DFT results

| Compound | Case | Method | Remark | Result |
|---|---|---|---|---|
| hydroxylated α-cristobalite SiO2(101) (single silanols, 4.9 OH/nm²) | band of the torsion of OH bonded to Si (mixed with the torsion of OH bonded to Ge; one mode per cell) at the reacting site before the step Ge-O-H* + Hf(NMe2)4 → Ge-O-Hf(NMe2)3* + HNMe2 (earlier: GeCl4 binds at O-H and loses Cl as HCl, then H2O replaces the grafted group's Cl with OH, releasing HCl (three times)), 1.6 nm² cell | DFT-PBEsol | not checked against measurements; less sure, as it couples to atoms that were held; rough, from few k-points | integrated IR absorption intensity per cell, summed over both in-plane polarisations 65 km/mol |
| Si(100)-(2×1)-H phase with all dimers doubly occupied as H–Si–Si–H | band of the symmetric C-H stretch of CH3 bonded to C (6 modes per cell) at the reacting site after the step Si-H* + Mo(NtBu)2(NMe2)2 → Si-Mo(NtBu)2(NMe2)* + HNMe2, 1.2 nm² cell | r2SCAN+rVV10 | not checked against measurements; the product may have lower forms | out-of-plane IR intensity per cell 36 km/mol |